First-principles data

Q: What does DFT-PBEsol give for RhTa [P4/mmm, no. 123]?
A: The bulk modulus is 262 GPa.